{"compound": "initially clean Ge(100)-p(2×2) (asymmetric dimers) with 3.1 O/nm² added", "system": "recoil ejection of Ge from the surface, kick along the outward normal to the Ge atom, which has 1 Ge-Ge and 3 Ge-O bonds to the surface and is outermost, 1.28 nm² cell at 0 K, one trajectory after a recoil of 4.322 eV", "method": "r2SCAN molecular dynamics", "remark": "may be off, as the trajectory didn't conserve energy well", "emission angle θ with respect to the surface normal as the GeO comes clear [degrees]": 56, "lateral KE of the ejected GeO as it comes clear [eV]": 0.41, "KE_rot + KE_vib of GeO as it clears the surface [eV]": 0.02, "slab kinetic energy at the moment of GeO escape [eV]": 0.42, "Δr_max of the slab atoms as the ejected GeO comes clear [Å]": 0.38}
{"compound": "reconstructed amorphous InGaZnO4 with OH, then OH replaced by Br at 6.9 per nm²", "system": "recoil ejection of ZnBr from the surface, kick along the outward normal to the group ZnBr as a whole with ligands that it shared with its neighbours, which has 2 Zn-O, 1 Zn-Br, 1 Br-In and 1 Br-Zn bonds to the surface and whose Zn lies 1.66 Å below the highest atom, 1.16 nm² cell at 0 K, one trajectory after a recoil of 4.775 eV", "method": "r2SCAN molecular dynamics", "remark": "may be off, as the trajectory didn't conserve energy well; a learned potential made the glass", "emission angle θ with respect to the surface normal as the ZnBr2 comes clear [degrees]": 35, "lateral KE of the ejected ZnBr2 as it comes clear [eV]": 0.26, "KE_rot + KE_vib of ZnBr2 as it clears the surface [eV]": 0.51, "slab kinetic energy at the moment of ZnBr2 escape [eV]": 0.62, "Δr_max of the slab atoms as the ejected ZnBr2 comes clear [Å]": 2.84}
{"compound": "fluorinated rutile GeO2(110), with 5.6 terminal F and 5.6 bridging F per nm²", "system": "recoil ejection of Ge from the surface, kick along the outward normal to the Ge atom, which has 4 Ge-O and 2 Ge-F bonds to the surface and lies 1.96 Å below the highest atom, 1.07 nm² cell at 0 K, one trajectory after a recoil of 17.16 eV", "method": "r2SCAN molecular dynamics", "emission angle θ with respect to the surface normal as the GeF2 comes clear [degrees]": 6, "lateral KE of the ejected GeF2 as it comes clear [eV]": 0.02, "KE_rot + KE_vib of GeF2 as it clears the surface [eV]": 0.17, "slab kinetic energy at the moment of GeF2 escape [eV]": 2.47, "Δr_max of the slab atoms as the ejected GeF2 comes clear [Å]": 0.38}
{"compound": "F-modified hydroxylated m-HfO2(-111) (2.3 terminal + 2.3 bridging OH/nm², 4.6 OH/nm² replaced by F)", "system": "recoil ejection of Hf from the surface, θ = 0° kick along the outward normal to Hf, 22.85 eV, anchored by 5 Hf-O and 2 Hf-F bonds, 1.19 Å below the highest atom, 1.31 nm² cell, 0 K, single trajectory", "method": "r2SCAN molecular dynamics", "emission angle θ with respect to the surface normal as the HfF2O comes clear [degrees]": 43, "lateral KE of the ejected HfF2O as it comes clear [eV]": 0.98, "KE_rot + KE_vib of HfF2O as it clears the surface [eV]": 2.42, "slab kinetic energy at the moment of HfF2O escape [eV]": 3.12, "Δr_max of the slab atoms as the ejected HfF2O comes clear [Å]": 1.10}